Calculated properties

* Fr2Rb2OAt2 (I4/mmm, #139): r²SCAN+rVV10 ab-plane hole mass 1.3 m₀
* LiY2AgSe4 (P2/m, #10): DFT (r2SCAN) effective hole mass along a direction 17° from the a axis 0.31 m₀, mh* (∥ b) 1.0 m₀, hole mass 17° off the ab-plane normal 1.6 m₀
* wolframite-type magnesium molybdate (P2/c, #13): DFT (r2SCAN) effective mass of holes at 23° to the c-axis 1.9 m₀, hole effective mass at 23 degrees from the direction perpendicular to the bc plane 3.0 m₀, mh* (∥ b) 5.5 m₀
* Ga2SeS2 (Imm2, #44): DFT (r2SCAN) hole mass along the a-axis 0.33 m₀, mh* (∥ b) 3.3 m₀, hole effective mass along c 3.4 m₀
* FeSbF4 (C2/m, #12): r²SCAN+U mh* (∥ b) 0.10 m₀, hole effective mass along c 6.8 m₀, mh* normal to the bc plane 28 m₀
* thortveitite-type cadmium diarsenate (C2/m, #12): DFT (r2SCAN) mh* (∥ b) 1.0 m₀, effective hole mass 19° away from the [101] direction 1.4 m₀, effective hole mass 2° away from the [10−1] direction 8.9 m₀
* CsLuMnS3 (Cmcm, #63): r²SCAN+rVV10 mh* (∥ b) 4.6 m₀, hole effective mass along c 4.8 m₀, hole mass along the a-axis 5.6 m₀
* FrCuMgSe2 (Cmme): r²SCAN+rVV10 hole mass along the a-axis 0.77 m₀, hole effective mass along c 2.5 m₀, mh* (∥ b) 23 m₀
* NaAc2WO6 (R-3, #148): r²SCAN+U ab-plane hole mass 22 m₀, hole effective mass along c 6.5 m₀
* Y4Se7S (P1, #1): DFT (r2SCAN) mh* (∥ b) 0.074 m₀, hole mass along the a-axis 0.18 m₀, hole effective mass along c 4.4 m₀
* lead(IV) fluoride (I4/mmm, #139): r²SCAN+rVV10 ab-plane hole mass 6.4 m₀, hole effective mass along c 7.3 m₀
* MgZrSe2 (P63/mmc): DFT (r2SCAN) ab-plane hole mass 0.34 m₀, hole effective mass along c 3.9 m₀